Simulation summary

zinc sulfide (F-43m), S-site N at a perfect (undissociated) screw dislocation, Burgers vector 1/2⟨110⟩, line along ⟨110⟩, core structure: shuffle set, in the middle of a six-membered ring, one defect per 15.2 Å of line by HSE06 on r2SCAN geometries (remark: not checked against measurements) => lowest-formation-energy charge state in the dislocation core, EF at midgap -1 e, equilibrium charge state q in the bulk for EF = E_VBM + Eg/2 -1 e, ε(+1/-1) − E_VBM,bulk at the core 0.80 eV, charge transition level ε(0/-1) in the bulk, relative to the VBM 0.15 eV
amorphous In-Ga oxide (In:Ga = 1:1), H atom (of a hydroxyl; nearest O at 0.997 and 1.74 Å; its O has Ga at 1.87 Å (which has 4 O), Ga at 1.94 Å (5 O)) at an O vacancy holding two H (charge +2; as one H on metal and a hydroxyl; the missing O was bonded to 3 Ga; nearest metals Ga at 1.9 Å, Ga at 2.0 Å, Ga at 2.4 Å, In at 3.3 Å and Ga at 3.3 Å) by r²SCAN (remark: such values missed their lab check, which had only other elements; a learned potential made the glass) => C_Q(²H) 0.199 MHz, EFG tensor asymmetry 0.08
carbon (Fd-3m), point defect S_C, charge +1, spin 1/2, about C3v symmetry, nucleus: C with 3 C at 1.52 to 1.54 Å and 1 S at 1.69 Å, 1.69 Å from the atom with the most spin, mean of 3 alike by r2SCAN on HSE06 geometries (remark: in a test radical the isotropic part was over 25% off the all-electron value) => isotropic ¹³C hyperfine coupling constant 56.9 MHz, ¹³C anisotropic hyperfine parameter b (A∥ = a + 2b) 4.96 MHz
Mo3Si (Pm-3n), Na on Mo's site by PBEsol on r2SCAN geometries (remark: not checked against measurements) => heat of solution of sodium (references: bulk Na and bulk Mo) 3.51 eV
tantalum (Im-3m), point defect P_Ta by r²SCAN (remark: the same calculation in PBEsol missed its lab check) => elastic dipole P, with Pij = P δij (positive for expansion of the host) -7.3 eV
O_i near the amorphous SiO2/amorphous InGaZnO4 interface, model 2, in amorphous InGaZnO4, 4.0 Å from interface 2, coordinated by 2 In and 1 Zn in charge state +2 and by 2 In and 1 Zn in charge state -2 by HSE (remark: one site in one model; the defect moves or rebonds away from this site) => total spin magnetic moment (q = 0) 0.00 μB, minimum bond length at the O atom (O–Zn bond), charge state 0 1.970 Å, IAO atomic charge of O for the defect in charge state 0 -0.97 e
amorphous Ga-Zn oxide (Ga:Zn = 1:1), Zn atom (bonded to 4 O at 1.94 to 1.99 Å), defect-free, quenched sample 7 by HSE06 on r2SCAN geometries (remark: such values missed their lab check; a learned potential made the glass; the sign means little, as η is near 1) => ⁶⁷Zn NMR quadrupolar coupling parameter C_Q -6.6 MHz
γ-InSe (R3m) with Cd on 6.25% of the In sites (1.1×10²¹ cm⁻³), bulk layered crystal, periodic array of neutral dopants, site beside 3 Se and 1 In (in its layer's lower half, along z), at the undoped r2SCAN+rVV10 lattice, site symmetry 3m, no spin-orbit coupling by LAK on r2SCAN+rVV10 geometries (remark: not checked against measurements; another form is close in energy, and other methods may prefer it) => free-hole density normalized to the dopant density (p/N_dop) 1
surface reaction HCOOH* → HCO* + OH* on the (111) facet of Rh precovered with 1.3 acac nm⁻², 1.57 nm² cell, acac: acetylacetonate by harmonic transition-state theory on r2SCAN+rVV10//rev-vdW-DF2 (remark: the same calculation in rev-vdW-DF2 missed its lab check on clean surfaces' barriers; the barrier may be too high, as the path starts above the reactants' lowest state; any barrier to entering the layer is left out; the slab's lower magnetic state isn't used) => log10 of the reactive sticking probability at 300 °C, assuming no blocking by the layer -0.3
otherwise clean (110)-oriented GaSb surface, reaction AsH3(g) + Cl* → AsH2* + HCl(g) (exchange with a surface group; the molecule's H atom bonds to the surface group's Cl atom, and the rest of the molecule stays on the surface) at a surface Ga atom, neighbouring Sb atom carrying H, lateral cell area 1.58 nm² by RPBE//r2SCAN+rVV10 (remark: not checked against measurements) => adsorption energy prior to reaction, negative for binding -0.13 eV, energy of reaction between isolated reactants and isolated products 0.57 eV, reaction energy ΔE, separated reactants → adsorbed products (before desorption) 0.54 eV, desorption energy of the gaseous product 0.03 eV
IGZO (P2/m), Zn_Ga–Ga_Zn, no cation disorder, net spin moment 1 μB in charge state +1 and 0 μB in charge state 0, charge state +1 being a metastable configuration by HSE06 + one-dimensional multiphonon theory (remark: other routes probably dominate; such values missed their lab check badly, and real capture can be far faster) => direct multiphonon-emission cross section for conduction-band electron capture at 300 K, q = +1 4.4e-23 cm², direct multiphonon-emission cross section for conduction-band electron capture at 450 K, q = +1 1.1e-21 cm², electron trapping coefficient at 300 K via direct multiphonon emission, trap charge state +1 prior to capture 1e-15 cm³/s, activation energy of the electron capture cross-section near 300 K, charge state +1 0.20 eV
α-cristobalite SiO2(101) with 4.9 single silanols per nm², reaction O-SiH(NMe2)2* + NH3 → O-Si(NH2)(NMe2)2* + H2 (co-reactant's ligand exchange; following O-H* + SiH(NMe2)3 → O-SiH(NMe2)2* + HNMe2; the grafted Si is bonded to one O of the surface), 1.63 nm² cell by HSE06-D3(BJ)//r2SCAN+rVV10 with a ωB97M-V cluster correction (remark: not checked against measurements) => adsorption energy prior to reaction (negative values indicate binding) -0.64 eV, E(separated products) − E(separated reactants) -0.59 eV, ΔE (separated reactants → adsorbed products, before desorption) -0.20 eV
Pbcn-phase Hf0.5Zr0.5O2 with Al and W substituting 12.5% and 6.25% of the cations, respectively, zero pressure, one Hf13Zr13Al4W2O64 SQS by r2SCAN+rVV10 => cell volume normalized per cation site 35.00 Å3
HCO adsorbed on the Ir(111) surface precovered with 7.8 × 10^14 CO/cm², lateral cell area: 1.03 nm² by optB88-vdW//rev-vdW-DF2 (remark: the same calculation in rev-vdW-DF2 missed its lab check on clean surfaces; the layer rearranges into a higher form than its reference, and a lower one may exist) => energy of formation from CH4(g), H2O(g) and H2(g) 1.42 eV, ΔΔE_ads vs. clean surface (positive = weaker binding) 0.33 eV
Pd substituting for one Ni atom in the outermost layer of the ferromagnetic Ni(111) surface by BEEF-vdW on rescaled rev-vdW-DF2 geometries (remark: the same calculation in rev-vdW-DF2 missed its lab check on pure metals) => substitution energy of Pd for Ni relative to solid Pd and ferromagnetic bulk Ni -0.23 eV, segregation energy E_seg with respect to the same type of site at a depth of 4.0 Å (negative if this site is favoured) -0.51 eV
Co (P63/mmc), free-standing 0.79 nm thick (0001) film, 4 atomic layers, with 9.6 O atoms/nm² adsorbed in an ordered layer on the top face, 300 K, current along [1-100] by r2SCAN on rescaled PBEsol geometries (remark: not checked against measurements; for the clean film: a lower magnetic state may have been missed) => G_bal/G_bal,clean along the same crystal direction 0.822
amorphous oxide with a metal composition of In:Ga:Zn = 2:3:1, O atom (bonded to 1 In and 2 Ga; 3.20 Å from the defect) at an O vacancy (charge 0; the missing O was bonded to 1 In and 2 Ga; nearest metals Ga at 1.6 Å, Ga at 1.6 Å, In at 2.3 Å, Ga at 3.5 Å and Ga at 3.8 Å) by HSE06 on r2SCAN geometries (remark: such values missed their lab check; a learned potential made the glass) => nuclear quadrupole coupling constant C_Q of ¹⁷O 6.44 MHz
organosilicate glass (SiCOH) in porous form (methyl:Si = 2:3, cell formula Si27C18O45H54), reaction Si-O + CH3OH → Si-OCH3 + H-O of one molecule with one Si-O bond, single typical site: bond length 1.62 Å, Si under attack with 3 O and 1 C neighbors, departing O with 2 Si neighbors and a bond angle of 150° by transition-state theory on r2SCAN+rVV10 (remark: not checked against measurements; the glass is a bond-switching model; may be several orders of magnitude too high; no tunnelling or back reaction) => log10 of the rate constant in s⁻¹ from the pre-reaction complex at 25 °C -14.8, log₁₀ k_eff (effective rate per bond in s⁻¹, equilibrium with 1 bar gas, 25 °C) -16.0
H2O, assisted by NH3, cleaving the Si-Si bond of SiH(OH)-Si in water on an edge of a ten-atom silicon cluster capped with H modelling a (100) surface, with 3 extra water molecules treated explicitly, 1 mol L⁻¹ etchant, direct pathway involving no adduct by ωB97M-V/SMD//B3LYP-D4 (remark: this method missed its lab check) => activation free energy at 25 °C (largest rise from the reactants or any earlier minimum) 47.3 kJ mol⁻¹, log10 of the per-bond transition state theory rate in s⁻¹ at 25 °C in 1 M etchant 4.5, per-bond log_10(k_TST/L mol⁻¹ s⁻¹) at 25 °C in the dilute limit 4.5
wurtzite aluminum nitride, point defect Ti_Al, charge -1, spin 1, about C3v symmetry, nucleus: N with 3 Al at 1.84 Å and 1 Ti at 2.22 Å, 2.22 Å from the atom with the most spin by HSE => ¹⁴N A-tensor eigenvalue of smallest magnitude -2.24 MHz, ¹⁴N principal hyperfine coupling constant (middle by magnitude) -2.24 MHz, ¹⁴N HFC tensor principal value of greatest magnitude -3.23 MHz, core-polarization contribution to the ¹⁴N isotropic hyperfine coupling constant -0.07 MHz
bare tetragonal SrTiO3(001), TiO2-ended, ordered monolayer of the thiol C8H18S (R-SH → RS* + H*, R = octyl, H* on a surface anion), 4.95 molecules/nm², 3 per cell by r2SCAN+rVV10 on rev-vdW-DF2 geometries (remark: not checked against measurements; protons moved, so the layer isn't quite the equation's product) => energy of reaction per attached molecule starting from the unfunctionalised substrate and the gas (negative if downhill) -1.78 eV
[Cu(C2H3O3)(H2O)](aq), T-shaped, singlet, ligand bound by 1 alcohol OH and 1 carboxyl O, protonated at coordinated alcohol O; ligand, in any protonation state: glycolate by ωB97M-V/SMD//B3LYP-D4 with 12 explicit outer waters => total outer-water charge (IAO) 0.04 e
alpha-alumina (R-3c), Zr_Al–Zr_Al, charge +1, spin 1/2, about D3 symmetry, nucleus: O with 4 Al at 1.81 to 1.98 Å, 4.49 Å from the atom with the most spin, mean of 6 alike by HSE => smallest-magnitude principal value of the ¹⁷O hyperfine tensor -0.61 MHz, oxygen-17 hyperfine interaction tensor eigenvalue with the middle absolute value -0.63 MHz, largest-magnitude principal value of the ¹⁷O hyperfine tensor -1.34 MHz, core-polarization contribution to the ¹⁷O isotropic hyperfine coupling constant 0.10 MHz
gaseous NbO(OMe)3, name: trimethoxooxoniobium by G0W0@ωB97X-D3(BJ)//ωB97X-D3(BJ) (remark: not checked against measurements) => BE of occupied level 7 (levels counted from the highest, degeneracies grouped) 15.6 eV, BE of occupied level 8 (levels counted from the highest, degeneracies grouped) 15.7 eV, BE of occupied level 9 (levels counted from the highest, degeneracies grouped) 15.9 eV, BE of occupied level 10 (levels counted from the highest, degeneracies grouped) 22.1 eV, BE of occupied level 11 (levels counted from the highest, degeneracies grouped) 26.3 eV, BE of occupied level 12 (levels counted from the highest, degeneracies grouped) 30.4 eV
H abstraction from adsorbed AlH2(N(CH3)3), giving AlH(N(CH3)3)* + H*, on Pt(111) by RPBE//rev-vdW-DF2 (remark: this method puts whole depositions too far uphill; a pose with a barely broken bond is lower) => reaction energy with each species adsorbed separately -3.22 eV
MoCl5 on the clean rutile TiO2(110) surface, coverage 0.87 per nm², reacted: split into MoCl3 (on O and Ti) and 2 × Cl (on Ti), 2 Mo-Cl bonds opened by r2SCAN+rVV10 (remark: not checked against measurements; depends on the slab's thickness; other products may be lower) => reactive chemisorption energy, gas-phase reference (negative = exothermic) -3.06 eV
wurtzite zinc oxide (P63mc), S_O–Na_Zn, charge 0, spin 1/2, about C3v symmetry, nucleus: Zn with 3 O at 1.93 to 1.96 Å and 1 S at 2.28 Å, 2.28 Å from the atom with the most spin, mean of 3 alike by PBEsol on HSE06 geometries (remark: this charge is never the stable one; not a gapped ground state in this method) => ⁶⁷Zn electric quadrupole coupling e²qQ/h 15.8 MHz, spin density integrated over the atom's Voronoi cell 0.012 electrons
Si0.5Ge0.5(100), with OH on each dimer's Si and H on its Ge, on alternate sides of the row, loss peak (mostly the Ge-H stretch of GeH bonded to three Si) in the infrared difference spectrum (after less before, reacting groups only, field normal to the surface, 20 cm-1 line width) of the step O-H* + MoO2Cl2 → O-MoO2Cl* + HCl, 1.2 nm² cell by r2SCAN+rVV10 (remark: not checked against measurements; one random arrangement of the alloy; the product may have lower forms) => integrated IR intensity of a single line as high as the loss peak, per cell 63 km/mol
amorphous SiOCN network in which 11% of the atoms are hydrogen (simulation cell Si40O40N18C10H14), reaction Si-N + HBr → Si-Br + H-N of one molecule with one Si-N bond, at a 1.75 Å bond chosen for low transition-state and product energies, attacked Si: 2 O + 2 N, leaving N: 3 Si at 125° and 126° to the bond by r2SCAN+rVV10 (remark: barely checked against measurements; the glass is a bond-switching model; probably about 0.2 eV too low, to judge by coupled cluster on molecules; the highest of 2 saddles) => barrier height ΔE‡ relative to the infinitely separated molecule and glass 0.30 eV, transition-state energy above the molecule's lowest state beside the bond 0.88 eV
cleavage of the Si–O bond by aqueous HF2⁻ in the Si(OSiH3)F2-OSiH3 cluster model of SiO2, associative pathway, 4 additional explicit waters, etchant concentration 1 mol/L by r2SCAN-D4/SMD//B3LYP-D4 (remark: this method missed its lab check; in ωB97M-V/SMD it lies below a neighboring minimum, so is no barrier from that side) => Gibbs free energy change at 25 °C from the separated reactants to transition state 1 (Si-F bond-forming step) 20.7 kJ mol⁻¹, Gibbs free energy of TS3 (H transfer) relative to the separated reactants at 25 °C -18.4 kJ mol⁻¹
amorphous oxide with a metal composition of In:Ga:Zn = 3:1:2, In atom (bonded to 5 O; to 6 O without the defect; 2.55 Å from the defect) at an O vacancy holding two H (charge +2; as one H on metal and a hydroxyl; the missing O was bonded to 4 In; nearest metals In at 2.1 Å, In at 2.3 Å, In at 2.3 Å, In at 2.6 Å and Ga at 3.5 Å) by r²SCAN (remark: not checked against measurements; a learned potential made the glass; without the cell's charged background, about 0.2 eV higher per unit of positive charge; with the core hole its sign may differ) => ΔEB(In 1s, initial state) with respect to the pristine-film In average 0.26 eV, initial-state contribution to the In 1s binding energy shift, referenced to the same atom with no defect present 0.25 eV
amorphous TiSi2O6 network, one Ne atom, at one cell's bottleneck, in a ring of 3 Ti, 4 Si and 7 O atoms, centred 2.22 Å from the nearest atom of the undisturbed glass, closest contact Ne to O 2.40 Å by PBE0-D3(BJ) on r2SCAN+rVV10 geometries (remark: not checked against measurements; a learned potential made the glass; counted from a lower form of the glass) => diffusion barrier (highest point on the lowest-barrier path through the glass, relative to the lowest-energy site) 0.58 eV